Crystal  Case  Method  Remark  Segregation energy from the film's middle (negative if favorable) [eV per Sr]
free-standing (1̄11) slab of monoclinic (P21/c) ZrO₂ with 6 cation layers  Zr-site Sr doping in the second metal layer, 1 Sr and 1 vacant O site per 44 Å² of film, uncapped  one-shot HSE06 on r²SCAN+rVV10 orbitals and geometries  the same calculation in r2SCAN+rVV10 missed its lab check  -0.368
substrate-free Hf₀.₅Zr₀.₅O₂ film 6 cation layers thick, cut parallel to the (101) plane of the tetragonal P42/nmc crystal  indexed on a 3.6 × 3.6 × 5.2 Å cell, Hf and Zr in alternate planes, bare, doped with 1 Sr for Hf and 1 O vacancy per 45 Å² cell, dopants in the outermost cation layer  r²SCAN on r²SCAN+rVV10 geometries  the same calculation in r2SCAN+rVV10 missed its lab check; the doped film is only metastable; the doped film is only metastable with the dopants in the middle  -3.253